Simulation summary

r2SCAN predicts that Y4Rh9Si5 (R-3m, No. 166) has a calculated energy band gap of 0.00 eV.